Q: What does r²SCAN give for TeMoO6 (P4cc)?
A: The cell volume per atom is 13 Å^3/atom.

Task: estimate the r2SCAN+rVV10 result for a neutral Cs vacancy defect (VCs) in α-caesium chloride (32-atom cell, Cl-rich).
Answer: formation energy 0.9 eV

Q: What does GGA-PBE give for O-site S (SO) (site 4 of 4) in orthorhombic LaBCO (1 in 14)?
A: The a-axis length is 3.969 Å, the unit-cell edge length b is 4.023 Å, the c-axis lattice parameter is 12.13 Å, the ⟨d_NN⟩ (dopant site, 2-fold coordination) is 2.163 Å and the relative change in mean atomic volume is 4.758 %.

Task: estimate the WC result for a neutral Al vacancy defect (VAl) (site 2 of 2) in gallium aluminum antimonide Ga₂AlSb₃ (#6) (24-atom cell, from the pure elements) (remark: doubtful: it includes the strain energy of another functional's geometry).
Answer: formation energy 2.1 eV

Task: estimate the PBE+D3 result for the delta′-LiAl₃(311) surface (#221) (12.1 Å film).
Answer: work function Φ 4.1 eV

Q: What does r²SCAN give for Li2MnTa3O8 (R3m)?
A: The N(E) within ~0.4 eV of E_F is 0.275 states/eV per atom, the spin polarization P close to the Fermi level is 7.74 % and the max. atomic spin moment m_s is 4.319 μ_B.

Task: estimate the GGA-PBEsol result for the diamond cubic elemental silicon(110) surface (9.6 Å film, hydrogen-capped).
Answer: ionization potential (IP) 4.7 eV

Q: What does GGA-PBEsol give for the (001) face of magnesium zirconium oxide MgZr₂O₅ (#63) (5.2 Å film)?
A: The average distance from each atom to its closest neighbor is 1.935 Å, the separation of the film's two opposite outermost atomic planes is 4.317 Å and the shortest interatomic distance is 1.837 Å.